r2SCAN+rVV10 gives a bilayer with LaOCl on top of HgI$_2$ an interlayer binding energy of 8.41 meV/Å², a vertical distance between the layers of 3.47 Å and a potential step due to the interface dipole of -0.0327 eV.